BEEF-vdW on rev-vdW-DF2 geometries gives an ordered monolayer of the carboxylic acid C9H18O2 (R-COOH → RCOO* + ½ H2, R = octyl) on pristine Ru(10-10) (3.49 × 10¹⁴ molecules/cm², 2 per cell) (remark: not checked against measurements) an energy change per molecule on reaction of the gas with the uncoated surface (negative if energy is released) of -2.01 eV and a work function of the bare surface of 4.95 eV.

optB88-vdW//rev-vdW-DF2 gives the net deposition reaction WF6 (g) + 3⁄2 N2H4 (g) -> W (s) + 3⁄2 N2 (g) + 6 HF (g) (remark: this method missed its lab check, putting depositions too far uphill) an electronic contribution to the reaction energy of 2.73 eV, a Gibbs reaction energy at 200 °C, all gases at 1 bar each of -0.98 eV, a Gibbs reaction energy at 300 °C, all gases at 1 bar each of -1.68 eV and a Gibbs reaction energy at 400 °C, all gases at 1 bar each of -2.38 eV.

PBEsol ΔSCF on r2SCAN+rVV10 geometries gives a C atom (in a molecule with no bond to the surface; bonded to 3 H and C; one of 3 alike) of intact adsorbed tBuNH2 on amorphous SiO2 with 4.1 OH per nm² (coverage 0.69 per nm²) (remark: not checked against measurements; one small patch, and a learned potential made the glass; the surface is metastable, as it has a lower form; at best metastable, as a reacted form is lower) a core-level C 1s binding-energy shift (relative to C bonded to 3 H and C in gaseous tBuNH2) of -0.38 eV.

HSE06 ΔSCF on r2SCAN+rVV10 geometries gives an O atom (bonded to C, and to Zn of the surface; O-C 1.17 Å, O-surface Zn 2.27 Å) of intact adsorbed Mo(CO)6 on hydroxyl-terminated wurtzite ZnO(0001) with bridging OH at a surface density of 5.6 nm⁻² (surface concentration Γ = 0.92 nm⁻²) (remark: its lab check passed, but had no case like this; the slab has an unscreened polarization field; the slab's own field lowers the top's lines by roughly 0.2 eV against the substrate's; a bond of the surface opens) an E_B(O 1s) (adsorbate-free surface E_vac = 0, calibrated to one experimental line) of 536.07 eV and an O 1s chemical shift referenced to the substrate's own O 1s line of 2.96 eV.